Simulation summary

| crystal | system | method | ¹⁴N principal hyperfine coupling constant (smallest in magnitude) [MHz] | intermediate-magnitude principal value of the ¹⁴N hyperfine tensor [MHz] | A(¹⁴N) principal value (largest in magnitude) [MHz] | core polarisation term of the ¹⁴N isotropic HFCC [MHz] |
|---|---|---|---|---|---|---|
| aluminum nitride (AlN) | substitutional Ca on the Al site paired with substitutional Li on the Al site, charge 0, spin 1/2, about C1 symmetry, nucleus: N with 1 N at 1.39 Å, 2 Al at 1.99 to 2.01 Å, 1 Li at 2.04 Å and 1 Ca at 2.48 Å, with the most spin | HSE06 | -3.70 | -4.60 | 60.5 | -21.1 |